Calculated properties

DFT (r2SCAN) predicts that orthorhombic Ca4 S2 Se1 Te1 [Pmmm, No. 47] has a hole mass (harmonic mean over directions) of 0.432 m_e.

EV93 predicts that cubic Cl6 Fr1 Rb1 Ti1 [F-43m, No. 216] (remark: doubtful) has a hole mass (harmonic mean over directions) of 2.391 m_e.

DFT (r2SCAN) gives tetragonal Cs1 I2 Li1 [P4/nmm, No. 129] a hole mass (harmonic mean over directions) of 0.683 m_e.

DFT (r2SCAN) gives triclinic Ga1 La3 O12 Sc4 [P-1, No. 2] a hole mass (harmonic mean over directions) of 1.685 m_e.